{"formula": "a-InGaZnO (In:Ga:Zn = 2:1:1)", "case": "Zn atom (bonded to 4 O at 1.89 to 2.00 Å), defect-free, quenched sample 8", "xc": "LAK on r2SCAN geometries", "remark": "such values missed their lab check; a learned potential made the glass", "quadrupole coupling C_Q of ⁶⁷Zn [MHz]": -16.4}
{"formula": "non-crystalline In-Zn oxide of metal composition In:Zn = 1:3", "case": "Zn atom (bonded to 4 O; 2.58 Å from the defect) at interstitial H (charge -1; as H on metal; nearest metals In at 1.8 Å, Zn at 2.5 Å, Zn at 2.6 Å, Zn at 2.7 Å and Zn at 3.2 Å)", "xc": "r²SCAN", "remark": "such values missed their lab check; a learned potential made the glass; usually not the lowest form at this charge; the sign means little, as η is near 1", "quadrupole coupling C_Q of ⁶⁷Zn [MHz]": -14.3, "field-gradient asymmetry η": 0.98}
{"formula": "non-crystalline In-Zn oxide of metal composition In:Zn = 2:1", "case": "Zn atom (bonded to 4 O; 3.18 Å from the defect) at interstitial H (charge -1; as a hydroxyl; nearest metals Zn at 2.3 Å, Zn at 2.4 Å, Zn at 2.7 Å, In at 2.7 Å and In at 3.0 Å)", "xc": "r²SCAN", "remark": "such values missed their lab check; a learned potential made the glass; it may ionize in a larger cell; metals trap two of the electrons, and in HSE06 such forms are almost never as stable as charge +1", "quadrupole coupling C_Q of ⁶⁷Zn [MHz]": 13.0, "field-gradient asymmetry η": 0.79}
{"formula": "a-InGaZnO (In:Ga:Zn = 1:3:6)", "case": "Zn atom (bonded to 4 O at 1.90 to 2.12 Å), defect-free, quenched sample 7", "xc": "LAK on r2SCAN geometries", "remark": "such values missed their lab check; a learned potential made the glass; the sign means little, as η is near 1", "quadrupole coupling C_Q of ⁶⁷Zn [MHz]": -23.7}